Computed values

Q: What does SG4 give for Rb2KTeH (space group P4/mmm) (+3% uniaxial strain along [100], other dimensions held)?
A: The E_strained − E_unstrained is 2.736 meV/atom and the longitudinal stress in uniaxial tension (+) or compression (−) is 0.895 GPa.

Q: What does r²SCAN+SOC give for As2In5PSb2 (space group C2/m, #12) (+6.75% shear strain between [001] and [010])?
A: The computed E_gap is 0.00 eV.

Q: What does r²SCAN give for AsIn4P2Sb (space group P3m1, #156)?
A: The computed E_gap is 0.00 eV.

Task: estimate the HSE result for HfRuCoGa (space group F-43m) (remark: without LO-TO splitting).
Answer: highest Γ-point phonon frequency 242 cm^-1

Task: estimate the LDA result for Al3Co2Nb3 (space group P-62m, #189).
Answer: electronic density of states near the Fermi level (within about 0.2 eV) 1.057 states/eV per atom and maximum spin magnetic moment on a single atom 0.000 Bohr magnetons

Q: What does PET-MAD-S 1.6 (machine-learned potential) give for NTi2Zr2 (space group P4/mmm, #123)?
A: The Γ-point frequency of the computational cell's topmost phonon branch is 541.1 cm^-1.

Q: What does r²SCAN give for ZnAlPTe (space group R3m)?
A: The formation enthalpy is -0.57 eV/atom.

Task: estimate the MACE-MPA-0 (machine-learned potential) result for BaCd2O2S2Sr (space group P3m1, #156).
Answer: volume 23.4 Å^3/atom

Task: estimate the AFQMC result for Ba2H3I (space group P-3m1, #164).
Answer: E_coh 3.075 eV/atom

Q: What does GGA-PBEsol give for ZrTi3N2 (space group Amm2)?
A: The electronic density of states near the Fermi level (within about 0.2 eV) is 0.501 states/eV per atom.

Task: estimate the r²SCAN result for As4Hg2PbSn (space group I-42m, #121) (on the lattice of Hg2SnGeAs4) (remark: without LO-TO splitting).
Answer: highest Γ-point phonon frequency 244 cm^-1

Task: estimate the SCAN result for Heusler Co2GeTi (+2% biaxial strain in the (110) plane).
Answer: electronic density of states near the Fermi level (within about 0.2 eV) 0.204 states/eV per atom, mean carrier speed at the Fermi energy 4.448 10⁵ m/s, spin polarisation of the electronic states near the Fermi level 99.88 % and maximum spin magnetic moment on a single atom 1.210 Bohr magnetons

Q: What does vdW-DF3-opt1 give for Pb2InO3F (space group P4/nmm)?
A: The average electron effective mass is 0.51 m_e.

Q: What does GGA-PBEsol give for Br6KSn2Tl (space group R3, #146)?
A: The K_0 is 19 GPa.

Task: estimate the GGA-PBEsol result for Mo3N (space group P6322, #182).
Answer: lowest zone-center optical phonon frequency (negative if imaginary) 127.5 cm^-1

Q: What does r²SCAN give for AgAl7 (space group Cmmm) (on the lattice of CuAl7)?
A: The electronic density of states near the Fermi level (within about 0.2 eV) is 0.306 states/eV per atom.

Q: What does MACE-MPA-0 (machine-learned potential) give for LaZrBi (space group P4/nmm)?
A: The second-order elastic constant C44 is 16.14 GPa, the isotropic Poisson ratio (VRH) is 0.365, the aggregate compressional wave velocity V_P is 3.347 km/s, the polycrystalline shear wave velocity is 1.542 km/s and the θ_D from the mean sound velocity is 167.7 K.

Task: estimate the r²SCAN result for SrAgSb (space group P63/mmc).
Answer: formation enthalpy -0.88 eV/atom

Q: What does HISS give for Ni2RuW (space group P4/mmm, #123)?
A: The polycrystalline shear wave velocity is 3.216 km/s and the θ_D from the mean sound velocity is 464.9 K.

Q: What does r²SCAN give for AlAsIn2P2 (space group P-3m1, #164)?
A: The volume is 19.9 Å^3/atom.

Q: What does HSE give for Al3Cu2 (space group I4/mmm, #139)?
A: The formation enthalpy is -0.11 eV/atom.

Task: estimate the GGA-PBEsol result for La2ScInO6 (space group R-3).
Answer: lowest zone-center optical phonon frequency (negative if imaginary) -75.65 cm^-1

Task: estimate the r²SCAN+SOC result for Cu2ZnSiS3Se (space group Cm).
Answer: formation enthalpy -0.64 eV/atom

Task: estimate the GGA-PBEsol result for MgN3O6Rb (space group R3, #146).
Answer: average electron effective mass 3.38 m_e

Task: estimate the PET-OMAD-S (machine-learned potential) result for C (space group Fd-3m) (+2.4% biaxial strain in the (110) plane, other dimensions held).
Answer: E_strained − E_unstrained 22.66 meV/atom and average in-plane stress (tensile positive) 25.80 GPa

Q: What does GGA-PBEsol give for MoPAs (space group Cmc21) (remark: without LO-TO splitting)?
A: The highest Γ-point phonon frequency is 443 cm^-1.

Task: estimate the PET-MAD-S 1.6 (machine-learned potential) result for MgCd3Zn2O6 (space group P3m1).
Answer: K_0 116 GPa

Task: estimate the PET-OMat-S (machine-learned potential) result for HfO4Ta2 (space group I41/amd, #141) (remark: doubtful: this method may have relaxed the cell to another structure than the given one).
Answer: lowest zone-center optical phonon frequency (negative if imaginary) -234.6 cm^-1

Q: What does optB86b-vdW give for Ni6Rh3ScY2 (space group C2/m, #12) (remark: doubtful: it includes the strain energy of another functional's geometry)?
A: The formation energy referenced to the P4/mmm phases of ScRhNi2 and YRhNi2 is 6.173 meV/atom.

Q: What does HSE give for Br2CoF2K2 (space group C2/m, #12) (+2% biaxial strain in the (001) plane, other dimensions held) (remark: doubtful: two programs disagree under PBEsol)?
A: The E_strained − E_unstrained is 3.158 meV/atom.

Q: What does rSCAN give for AlPSi (space group P3m1, #156) (-4.5% biaxial strain in the (0001) plane)?
A: The E_strained − E_unstrained is 58.73 meV/atom and the average in-plane stress (tensile positive) is -10.76 GPa.

Task: estimate the GGA-PBEsol result for BPtRh2Y (space group P4/mmm, #123).
Answer: electronic density of states near the Fermi level (within about 0.2 eV) 0.057 states/eV per atom, Voigt–Reuss–Hill shear modulus 84.93 GPa, aggregate Young's modulus Y (VRH) 223.6 GPa, second-order elastic constant C11 344.4 GPa, second-order elastic constant C12 137.8 GPa and second-order elastic constant C13 118.8 GPa